Calculations on a film of Pt2Si(101) on HfS2(0001) with r2SCAN+rVV10 yield a shortest distance across of 2.47 Å and an interface dipole of -0.09 eV.